DFT results

Task: estimate the HSE06@PBE result for a neutral Al-on-In antisite (next to 1 As and 3 Sb) in In2Al3As2Sb3 in Cm (30-atom cell).
Answer: computed largest energy gap near the Fermi level 1.245 eV and computed electronic gap between occupied and empty levels 1.245 eV

Q: What does HSE06@PBE give for Al5As4Sb in Cm?
A: The computed largest energy gap near the Fermi level is 1.283 eV and the computed electronic gap between occupied and empty levels is 1.283 eV.